CN₂Ti₆Zr₃ (space group C2/m), (001)-plane biaxial strain: +1.6%
functional: GGA-PBEsol
remark: without LO-TO splitting
top optical phonon: 662 cm⁻¹

BCY (space group P6̄m2)
functional: BEEF-vdW
density of states within about 0.4 eV of the Fermi level: 0.134 states/eV per atom

Al₂BiLaO₆ (space group Imm2), +3% strain along [100], no Poisson relaxation
functional: TASK
calculated band gap: 4.83 eV

delta-Al₃Ni₂, uniaxial [112̄0] strain of -1%
functional: mBEEF
volume: 13.3 Å³ per atom

F₆NiSr (space group R3̄m), (112̄0)-plane biaxial strain: -4.5%
functional: MACE-MPA-0+D3(BJ) (machine-learned potential)
energy relative to the unstrained cell: 18.63 meV/atom
mean in-plane stress, positive in tension: -5.636 GPa

Au₈Ni (space group I4/mmm)
functional: GGA-PBEsol
volume: 16.3 Å³ per atom

Cl₅FFr₂GaNa (space group I4mm), +1.8% [110]/[001] shear strain
functional: GGA-PBEsol
energy relative to the unstrained cell: 0.405 meV/atom
shear stress: 0.295 GPa

H₂HfSe (space group R3̄m), (0001)-plane biaxial strain: -2%
functional: r²SCAN+rVV10
energy relative to the unstrained cell: 8.805 meV/atom
mean in-plane stress, positive in tension: -5.638 GPa

HfTiGe2C4 (space group P3m1)
functional: GGA-PBEsol
energy of formation: 0.23 eV per atom

MgZnCd2Se4 (space group Cm)
functional: LAK
mean electron mass: 0.16 electron masses

Co₂Si₂V (space group I4/mmm)
functional: HSE12s
remark: without LO-TO splitting
top optical phonon: 579 cm⁻¹

MoSi2-type AlCr₂, uniaxial [100] strain of +1%
functional: HSE
remark: without LO-TO splitting
top optical phonon: 436 cm⁻¹

Ni2Sn (space group Pmmn)
functional: PET-OMat-S (machine-learned potential)
energy of formation: -0.08 eV per atom

CoNSc₃ (space group Pm3̄m)
functional: LDA
density of states within about 0.2 eV of the Fermi level: 1.249 states/eV per atom
largest spin moment on one atom: 0.000 μB

monoclinic scheelite BiO₄V
functional: GGA-PBEsol
energy of formation: -2.02 eV per atom

TiAg2 (space group Cmmm), on the lattice of TiRu2
functional: rSCAN
net moment: 0.50 μB per atom